Q: What does PBE0-D3(BJ)/SMD//B3LYP-D4 give for the solution-phase reaction Si(NH2)3(NHCH3) + H2O → CH3(NH2) + Si(OH)(NH2)3 (solvent: water) (1 M in pure H2O, no dissociation, no explicit solvent waters) (remark: checked against only a few measurements)?
A: The ΔG of reaction (25 °C) is -54.3 kJ/mol.

Task: estimate the r²SCAN-D4/SMD//B3LYP-D4 result for the solution-phase reaction HF + SiH(OH)(SiH3)2 → SiHF(OH)(SiH3) + SiH4 (solvent: water) (1 M in pure H2O, no dissociation, no explicit solvent waters) (remark: checked against only a few measurements; the continuum hydrates HF too weakly).
Answer: ΔG of reaction (25 °C) -137.8 kJ/mol

Q: What does r²SCAN-D4/SMD//B3LYP-D4 give for the aqueous reaction HOOCCOOH + Zn(OH)(OIn(OH)2(H2O))(H2O)2 → Zn(OH)(OC(O)(C(O)(OH)))(H2O)2 + In(OH)3(H2O) (1 M in pure H2O, no dissociation, no explicit solvent waters) (remark: checked against only a few measurements)?
A: The ΔG of reaction (25 °C) is -7.5 kJ/mol.

Q: What does DLPNO-CCSD(T)/CBS//B3LYP-D4 plus ωB97M-V/SMD solvation give for the aqueous reaction H2O + GeH(OH)2(GeH3) → H2 + Ge(OH)3(GeH3) (undissociated molecules at 1 mol/L in pure water, no explicit solvent) (remark: checked against only a few measurements)?
A: The ΔG of reaction (25 °C) is -24.6 kJ/mol.

Q: What does ωB97M-V/C-PCM//B3LYP-D4 give for the solution-phase reaction H2O + SiH(OH)2(OSiH3) → SiH3(OH) + SiH(OH)3 (solvent: water) (1 M in pure H2O, no dissociation, no explicit solvent waters) (remark: checked against only a few measurements)?
A: The ΔG of reaction (25 °C) is 4.9 kJ/mol.

Task: estimate the ωB97M-V/SMD//B3LYP-D4 result for the solution-phase reaction CH3C(O)OOH + GeHF(SiH3)2 → CH3COOH + GeHF(SiH3)(OSiH3) (solvent: water) (1 M in pure H2O, no dissociation, no explicit solvent waters) (remark: checked against only a few measurements).
Answer: ΔG of reaction (25 °C) -447.4 kJ/mol and electronic energy change of the reaction -454.5 kJ/mol

Task: estimate the PBE0-D3(BJ)/SMD//B3LYP-D4 result for the solution-phase reaction HF + SiH3(OSiH3) → SiH3F + SiH3(OH) (solvent: water) (1 M in pure H2O, no dissociation, no explicit solvent waters) (remark: checked against only a few measurements; the continuum hydrates HF too weakly).
Answer: ΔG of reaction (25 °C) -23.7 kJ/mol

Q: What does ωB97M-V/SMD//B3LYP-D4 give for the reaction in water with reactants H3PO4 and Si(OH)(OSiH3)(NHSiH3)2 and products Si(OH)(NHSiH3)2(OP(O)(OH)2) and SiH3(OH) (1 M in pure H2O, no dissociation, no explicit solvent waters) (remark: checked against only a few measurements)?
A: The ΔG of reaction (25 °C) is 4.5 kJ/mol and the electronic energy change of the reaction is 0.3 kJ/mol.

Task: estimate the DLPNO-CCSD(T)/CBS//B3LYP-D4 plus ωB97M-V/SMD solvation result for the solution-phase reaction CH3C(O)OOH + SiH(SiH3)(OSiH3)2 → CH3COOH + SiH(OSiH3)3 (solvent: water) (1 M in pure H2O, no dissociation, no explicit solvent waters) (remark: checked against only a few measurements).
Answer: ΔG of reaction (25 °C) -562.6 kJ/mol

Task: estimate the r²SCAN-D4/SMD//B3LYP-D4 result for the aqueous reaction HF + Ge(GeH3)3(SiH2OH) → SiH2F(OH) + GeH(GeH3)3 (undissociated molecules at 1 mol/L in pure water, no explicit solvent) (remark: checked against only a few measurements; the continuum hydrates HF too weakly).
Answer: ΔG of reaction (25 °C) -119.7 kJ/mol

Q: What does PBE0-D3(BJ)/SMD//B3LYP-D4 give for H2O2 + Zn(OH)(OIn(OH)2(H2O))(H2O)2 → Zn(OH)(OOH)(H2O)2 + In(OH)3(H2O) in aqueous solution (1 M in pure H2O, no dissociation, no explicit solvent waters) (remark: checked against only a few measurements)?
A: The ΔG of reaction (25 °C) is 68.3 kJ/mol.

Task: estimate the ωB97M-V/SMD//B3LYP-D4 result for the aqueous reaction Si(OH)2(OSiH3)(CH2CH2CH3) + H2O → Si(OH)3(CH2CH2CH3) + SiH3(OH) (undissociated molecules at 1 mol/L in pure water, no explicit solvent) (remark: checked against only a few measurements).
Answer: ΔG of reaction (25 °C) 6.8 kJ/mol and electronic energy change of the reaction 20.9 kJ/mol

Task: estimate the ωB97M-V/SMD//B3LYP-D4 result for the conversion of H2O2 + Sn(OH)3(OSn(OH)3) to Sn(OH)3(OOH) + Sn(OH)4 in water (1 M in pure H2O, no dissociation, no explicit solvent waters) (remark: checked against only a few measurements).
Answer: ΔG of reaction (25 °C) 8.7 kJ/mol and electronic energy change of the reaction 29.5 kJ/mol

Task: estimate the ωB97M-V/C-PCM//B3LYP-D4 result for the solution-phase reaction H2O2 + SiH2(OH)(AsH2) → H2O + SiH2(OH)(OAsH2) (solvent: water) (1 M in pure H2O, no dissociation, no explicit solvent waters) (remark: checked against only a few measurements).
Answer: ΔG of reaction (25 °C) -381.3 kJ/mol

Q: What does ωB97M-V/C-PCM//B3LYP-D4 give for the solution-phase reaction H2O + Ge(OH)3(OSiH3) → SiH3(OH) + Ge(OH)4 (solvent: water) (1 M in pure H2O, no dissociation, no explicit solvent waters) (remark: checked against only a few measurements)?
A: The ΔG of reaction (25 °C) is 1.9 kJ/mol.

Task: estimate the ωB97M-V/SMD//B3LYP-D4 result for the aqueous reaction H2O2 + H8Si4 (SMILES [SiH2]1[SiH2][SiH2][SiH2]1) → H2O + H8OSi4 (SMILES O1[SiH2][SiH2][SiH2][SiH2]1) (undissociated molecules at 1 mol/L in pure water, no explicit solvent) (remark: checked against only a few measurements).
Answer: ΔG of reaction (25 °C) -518.7 kJ/mol and electronic energy change of the reaction -536.5 kJ/mol